Calculated properties

| Formula | Space group | Method | Electrons per atom (filled shells, Zr 4d) | Band centre from the Fermi level (filled shells, Zr 4d) [eV] | Electrons per atom (filled shells, Ta 5d) | Band centre from the Fermi level (filled shells, Ta 5d) [eV] | Electrons per atom (filled shells, Mn 3d) | Band centre from the Fermi level (filled shells, Mn 3d) [eV] |
|---|---|---|---|---|---|---|---|---|
| tetragonal Mn3Ta2Zr | P4/mmm | r2SCAN meta-GGA | 3.2 | -2.01 | 4.0 | -2.50 | 6.0 | -1.47 |